Computed values

| crystal | symmetry | case | functional | remark | result |
|---|---|---|---|---|---|
| tetragonal SnZn2O4 | P4122, no. 91 | substitutional Ir on the Sn site | DD-RSH-CAM | spin-orbit coupling matters here, and is left out; less sure for a partly filled d or f shell; the host's gap may be too wide | (+2/+1) defect level above the top of the valence band 1.42 eV; (+2/+1) defect level below the bottom of the conduction band 3.36 eV; (+1/0) defect level above the top of the valence band 2.44 eV; (+1/0) defect level below the bottom of the conduction band 2.34 eV; (0/-1) defect level above the top of the valence band 3.79 eV; (0/-1) defect level below the bottom of the conduction band 0.99 eV |
| argutite (GeO2) | - | Ag at an interstitial site, in the energetically most favorable arrangement on its migration route | DFT-HSE06 | not checked against measurements | charge-state +2 relaxation volume, Fermi level pinned to the valence band edge 24.4 Å^3; relaxation volume of the defect with charge +2, electron chemical potential at the CBM 41.3 Å^3 |
| an extra Ge atom in amorphous SiO2 with one OH group to six Si | - | charge 0, mean over cells' lowest sites | PBEsol on r2SCAN geometries | not checked against measurements; the glass is a bond-switching model | heat of solution relative to bulk Ge 1.30 eV; solution energy (atomic Ge reference) -2.85 eV |
| amorphous indium gallium oxide with an atomic In:Ga ratio of 2:1 | - | O atom (neighbours In at 2.06 Å (which has 6 O), In at 2.06 Å (7 O), In at 2.08 Å (6 O)), quenched sample no. 7, free of defects, convolved with a 1 eV broadening function, energies calibrated on the observed peak of ZnO | LAK with a full core hole on r2SCAN geometries | such values missed their lab check; a learned potential made the glass | oxygen K-edge XAS onset (0.25 Mb cross-section threshold) 531.39 eV; center of gravity of the O K-edge absorption from 528 to 548 eV 538.44 eV; position of the 1st of 4 absorption peaks at the O K edge 532.9 eV; O K-edge XAS peak position (peak 2 of 4) 535.2 eV; O K-edge XAS peak energy E_peak (3rd of 4) 538.8 eV; photon energy of the 4th of 4 absorption maxima at the oxygen K edge 546.9 eV |
| bare β-Si3N4 (0001) surface | - | C atom (in C8H12Pt; bonded to 3 H and Pt; C-Pt 2.05 Å) of reacted Pt(MeCp)Me3 (split into C9H15Pt (on N and Si) and H (on N)), adsorbed at a surface density of 0.67 × 10¹⁴ per cm² | r2SCAN ΔSCF on r2SCAN+rVV10 geometries | its lab check passed, but had no case like this; the surface is metastable, as it has a lower form; other products may be lower | C 1s binding energy (referenced to the vacuum level of the adsorbate-free surface, calibrated to one measured line) 289.59 eV |
| hydroxylated hexagonal La2O3(0001) with a surface OH concentration of 10.0 × 10¹⁴ cm⁻² | - | Cl atom (in ClF, which has no bond to the surface; bonded to F; accepting an H bond from O) of reacted ClF3 (split into ClF2 (on La) and F (on La)), adsorbed at a surface density of 0.83 × 10¹⁴ per cm² | r2SCAN ΔSCF on r2SCAN+rVV10 geometries | its lab check passed, but had no case like this; one of several forms of this termination; the surface is metastable, as it has a lower form; other products may be lower; a little less sure, as it converged slowly | Cl 2p3/2 binding energy (referenced to the vacuum level of the adsorbate-free surface, calibrated to one measured line) 204.83 eV |
| initially bare cubic TaN(100), then modified (N replaced by O: 5.2 per nm²) | - | recoil ejection of N from the surface, N atom 2.38 Å below the topmost atom, with 4 N-Ta bonds to the surface, 11.41 eV recoil along the outward surface normal, 0.77 nm² cell, 0 K, single trajectory | r2SCAN molecular dynamics | - | displacement of N along the outward surface normal after 54.76 fs 3.51 angstrom; displacement of N along the outward surface normal after 70.9 fs 4.05 angstrom; displacement of N along the outward surface normal after 85.61 fs 4.52 angstrom; displacement of N along the outward surface normal after 102.33 fs 5.05 angstrom |
| thermal ALD of NiSi on Ni/Si-terminated NiSi(010) (axes b < a < c) from Ni(iPr-amd)2, then SiH2I2 | - | doses: 10 Pa for 2 s then 100 Pa for 10 s, with 5 s purges, iPr-amd: N,N'-diisopropylacetamidinate | a mean-field microkinetic model on RPBE//rev-vdW-DF2 (worse than guessing on published processes) | this model missed its lab check; may include a sideways shift of the top layer, which this method favours; growth from the precursor alone may be false; the precursor already loosens a ligand as it lands; the model has no sink for the precursor's carbon, so any that stays limits growth; some by-products' volatility is assumed; saturation is unsure, as dense layers rebuild the surface; no growth of NiSi; that may be false, as this functional puts deposition too far uphill | net Ni GPC at 400 °C 0.00 atoms/nm²; net Si GPC at 400 °C 0.00 atoms/nm² |